Task: estimate the r2SCAN+rVV10 result for the reaction Si-Si + H2O → Si-OH + H-Si of one molecule with one Si-Si bond in non-crystalline SiC hydrogenated to 42 at.% H (cell formula Si40C44H60) (at one 2.39 Å bond picked for a low transition state, with the attacked Si bonded to 2 C and 2 Si, and the leaving Si to 1 H, 2 C and 1 Si at angles of 98°, 116° and 116° to the bond, in the product) (remark: the glass is a bond-switching model).
Answer: distance from the attacked Si to the leaving Si 3.63 Å, distance from the attacked Si to the molecule's O 1.66 Å, distance from the molecule's O to the transferred H 2.37 Å and distance from the leaving Si to the transferred H 1.48 Å

Q: What does r2SCAN+rVV10 give for the reaction Si-Si + H2 → Si-H + H-Si of one molecule with one Si-Si bond in amorphous hydrogenated silicon with 10 at.% hydrogen content (simulated as H12Si108) (at one 2.36 Å bond picked as typical, with the attacked Si bonded to 4 Si, and the leaving Si to 4 Si at angles of 88°, 102° and 111° to the bond, in the product) (remark: a learned potential made the glass; other bonds change too)?
A: The distance from the attacked Si to the leaving Si is 3.21 Å, the distance from the attacked Si to the molecule's attacking H is 1.61 Å, the distance from the molecule's attacking H to the transferred H is 2.42 Å and the distance from the leaving Si to the transferred H is 1.54 Å.